Simulation summary

Calculations on the Zn–Mo pair (neutral atoms, isolated) (lowest state identified, atoms colliding head-on, vs. initial relative kinetic energy) with scalar-relativistic Hartree-Fock (remark: not checked against measurements) yield a closest-approach distance at 1000 eV of 0.610 Å and a closest-approach distance at 3000 eV of 0.4329 Å.

With scalar-relativistic PBE0, we obtain for an isolated pair of neutral Ga and Sn atoms (lowest electronic state found, head-on collision, by centre-of-mass energy) (remark: not checked against measurements) a closest-approach distance at 1 eV of 1.977 Å, a closest-approach distance at 3 eV of 1.848 Å, a closest-approach distance at 10 eV of 1.627 Å, a closest-approach distance at 30 eV of 1.383 Å, a closest-approach distance at 100 eV of 1.115 Å and a closest-approach distance at 300 eV of 0.885 Å.

Calculations on an isolated pair of neutral B and Ge atoms (lowest electronic state found, head-on collision, by centre-of-mass energy) with scalar-relativistic MP2 (remark: not checked against measurements) yield a closest-approach distance at 1 eV of 1.476 Å, a closest-approach distance at 3 eV of 1.397 Å, a closest-approach distance at 10 eV of 1.219 Å, a closest-approach distance at 30 eV of 0.991 Å, a closest-approach distance at 100 eV of 0.726 Å and a closest-approach distance at 300 eV of 0.527 Å.

Calculations on the Br–Kr pair (neutral atoms, isolated) (lowest state identified, atoms colliding head-on, vs. initial relative kinetic energy) with scalar-relativistic Hartree-Fock (remark: not checked against measurements) yield a closest-approach distance at 1000 eV of 0.621 Å and a closest-approach distance at 3000 eV of 0.4353 Å.

Calculations on the As–Xe pair (neutral atoms, isolated) (lowest state identified, atoms colliding head-on, vs. initial relative kinetic energy) with scalar-relativistic ωB97M-V (remark: not checked against measurements) yield a closest-approach distance at 1000 eV of 0.673 Å and a closest-approach distance at 3000 eV of 0.4738 Å.

Calculations on an isolated pair of neutral Kr and Nb atoms (lowest electronic state found, head-on collision, by centre-of-mass energy) with scalar-relativistic PBE0 (remark: not checked against measurements) yield a closest-approach distance at 1 eV of 2.272 Å, a closest-approach distance at 3 eV of 2.047 Å, a closest-approach distance at 10 eV of 1.764 Å, a closest-approach distance at 30 eV of 1.479 Å, a closest-approach distance at 100 eV of 1.168 Å and a closest-approach distance at 300 eV of 0.897 Å.

With scalar-relativistic LDA, we obtain for the H–In pair (neutral atoms, isolated) (lowest state identified, atoms colliding head-on, vs. initial relative kinetic energy) (remark: not checked against measurements) a closest-approach distance at 1000 eV of 0.1993 Å and a closest-approach distance at 3000 eV of 0.1067 Å.

With scalar-relativistic MP2, we obtain for the Zr–Hg pair (neutral atoms, isolated) (lowest state identified, atoms colliding head-on, vs. initial relative kinetic energy) (remark: not checked against measurements) a closest-approach distance at 1 eV of 2.333 Å, a closest-approach distance at 3 eV of 2.109 Å, a closest-approach distance at 10 eV of 1.817 Å, a closest-approach distance at 30 eV of 1.531 Å and a closest-approach distance at 100 eV of 1.228 Å.

With scalar-relativistic r2SCAN, we obtain for the Cu–La pair (neutral atoms, isolated) (lowest state identified, atoms colliding head-on, vs. initial relative kinetic energy) (remark: not checked against measurements; r2SCAN's free La atom has a configuration that isn't the lowest in CCSD(T)) a closest-approach distance at 1 eV of 1.850 Å, a closest-approach distance at 3 eV of 1.745 Å, a closest-approach distance at 10 eV of 1.559 Å, a closest-approach distance at 30 eV of 1.342 Å and a closest-approach distance at 100 eV of 1.086 Å.

Calculations on the Na–Cr pair (neutral atoms, isolated) (lowest state identified, atoms colliding head-on, vs. initial relative kinetic energy) with scalar-relativistic Hartree-Fock (remark: not checked against measurements) yield a closest-approach distance at 1000 eV of 0.4128 Å and a closest-approach distance at 3000 eV of 0.2617 Å.

Calculations on an isolated pair of neutral H and Cd atoms (lowest electronic state found, head-on collision, by centre-of-mass energy) with scalar-relativistic MP2 (remark: not checked against measurements) yield a closest-approach distance at 1000 eV of 0.197 Å and a closest-approach distance at 3000 eV of 0.1056 Å.

With scalar-relativistic LDA, we obtain for an isolated pair of neutral Se and Kr atoms (lowest electronic state found, head-on collision, by centre-of-mass energy) (remark: not checked against measurements) a closest-approach distance at 1 eV of 2.102 Å, a closest-approach distance at 3 eV of 1.898 Å, a closest-approach distance at 10 eV of 1.648 Å, a closest-approach distance at 30 eV of 1.398 Å, a closest-approach distance at 100 eV of 1.107 Å and a closest-approach distance at 300 eV of 0.844 Å.